DFT results

cubic O₃Y₂, Fe_Y, charge +1, spin 2, on the Y site with 6 O at a mean 2.28 Å, about Ci symmetry, nucleus: Y with 6 O at 2.23 to 2.33 Å, 4.01 Å from the atom with the most spin, mean of 2 alike; HSE06 hybrid DFT; net unpaired spin inside the atomic Voronoi polyhedron 0.002 electrons; Np↑ − Np↓ in the atom's PAW sphere 0.002 electrons; d-orbital spin population in the atom's PAW sphere 0.002 electrons; f-electron spin density integrated over the atomic PAW sphere 0.001 electrons
hydroxylated wurtzite ZnO(0001), with 5.6 bridging OH per nm², surface O atom (bonded to H and 2 Zn; donating an H bond to O; 0.2 Å above the adsorbate-free surface's top heavy atom) beside the adsorbed product of the step O-ZnEt* + H2O2 → O-Zn(OEt)* + H2O (earlier: ZnEt2 binds at O-H and loses Et as C2H6), coverage 0.92 per nm²; r2SCAN ΔSCF on r2SCAN+rVV10 geometries (remark: its lab check passed, but had no case like this; the slab has an unscreened polarization field; the slab's own field lowers the top's lines by roughly 0.2 eV against the substrate's; the product may have lower forms); O 1s core ionization energy (relative to the vacuum level of the surface with no adsorbate, calibrated using one experimental peak) 533.32 eV; O 1s core-level shift with respect to the substrate line 0.04 eV; O 1s core-level shift excluding final-state screening, relative to the same line of the substrate -0.69 eV
reaction Cu(acac)2(g) + 3/2 O2(g) → Cu(s) + 2 CH3C(O)CHO(g) + 2 CH2CO(g) + H2O(g), acac: acetylacetonate; optB88-vdW//rev-vdW-DF2 (remark: this method missed its lab check, putting depositions too far uphill); electronic energy change of the reaction, ΔE -1.38 eV; reaction free energy at 200 °C with each gas at 1 bar -3.91 eV; reaction free energy at 300 °C with each gas at 1 bar -4.37 eV; reaction free energy at 400 °C with each gas at 1 bar -4.84 eV
Ge substituting for W in amorphous W₂C, site average; r2SCAN meta-GGA (remark: a learned potential made the glass); net Bader charge of Ge -0.05 e; Bader region volume of the Ge atom 14.7 Å^3; magnetic moment per Ge atom 0 μB; nearest-neighbor distance of Ge 2.40 angstrom
Si(100)-(2×1), with one H on each dimer atom, reaction Si-H* + VO(OiPr)3 → Si-VO(OiPr)2* + iPrOH (ligand exchange on a hydrogen-ended surface), 1.18 nm² cell; HSE06-D3(BJ)//r2SCAN+rVV10 with a ωB97M-V cluster correction (remark: not checked against measurements); adsorption energy before reaction (negative if bound) -0.83 eV; reaction energy from separated reactants to separated products 0.33 eV; reaction energy from separated reactants to adsorbed products, before desorption 0.10 eV; desorption energy E_des (gaseous product) 0.23 eV
amorphous Ga-Zn-O with Ga:Zn = 1:5, O atom (bonded to 4 Zn; 3.65 Å from the defect) at interstitial H (charge +1; as a hydroxyl; nearest metals Ga at 2.4 Å, Zn at 2.4 Å, Zn at 2.5 Å, Ga at 2.6 Å and Zn at 2.7 Å); LAK on r2SCAN geometries (remark: such values missed their lab check; a learned potential made the glass); oxygen-17 quadrupolar coupling C_Q -1.34 MHz
exchange reaction Sn(CH₃)₄(g) + BH₃(g) → SnH(CH₃)₃(g) + BH₂CH₃(g); ωB97M-V//ωB97X-D3(BJ) (remark: not checked against measurements); ΔH_rxn at 298 K -31.7 kJ/mol; ΔG of reaction at 100 °C and 1 bar -42.4 kJ/mol; ΔG of reaction at 200 °C and 1 bar -45.5 kJ/mol; ΔG of reaction at 300 °C and 1 bar -48.6 kJ/mol; ΔG of reaction at 400 °C and 1 bar -51.7 kJ/mol
amorphous H₁₂Si₁₀₈ (a-Si:H, 10 at.% H), reaction Si-Si + CH3OH → Si-OCH3 + H-Si of one molecule with one Si-Si bond, at one 2.45 Å bond picked for a low transition state, with the attacked Si bonded to 1 H and 3 Si, and the leaving Si to 4 Si at angles of 109°, 119° and 122° to the bond; PBE0-D3(BJ) on r2SCAN+rVV10 geometries (remark: a learned potential made the glass); computed gamma-point energy gap of the simulation cell before exposure to the molecule 2.33 eV; computed Γ–Γ gap of the periodic cell at the reactant-complex geometry 2.33 eV; computed zone-center band gap of the transition-state supercell 2.17 eV; computed Γ–Γ gap of the periodic cell in the product configuration 2.35 eV
CuBr(110), reaction Cu(acac)* → Cu vacancy + Cu(acac)(g) at a top Cu atom (originally bonded to 3 Br), lateral cell area of 1.78 nm²; rev-vdW-DF2//r2SCAN+rVV10 (remark: not checked against measurements; the whole slab distorted, so it may not be the real surface); etch product desorption energy 1.86 eV
CH₃CH₂I adsorbed on the MeCp-precovered Ir(111) surface (1.9 MeCp/nm²), simulation cell of 1.61 nm² in the surface plane; rev-vdW-DF2 (remark: this method missed its lab check on clean surfaces); adsorption energy ΔE_ads (exothermic negative) -0.96 eV
bare Ge(100), with buckled dimers (p(2×2)), C atom (bonded to 3 H and C) of intact adsorbed BuSH, coverage 0.78 per nm²; HSE06 ΔSCF on r2SCAN+rVV10 geometries (remark: not checked against measurements); core-level C 1s binding-energy shift (relative to C bonded to 3 H and C in gaseous BuSH) -1.03 eV
initially bare (111)-oriented Cu₂O after a surface uptake of 14.5 × 10¹⁴ HCl/cm², reaction HCl(g) → HCl(surface, split or whole), lateral cell area of 1.24 nm²; RPBE//r2SCAN+rVV10 (remark: not checked against measurements; a rebuilt layer, which a real surface needn't reach); mean energy change of the reaction on going from zero to this coverage -0.77 eV; mean reaction energy between 9.7 nm⁻² and this coverage -0.46 eV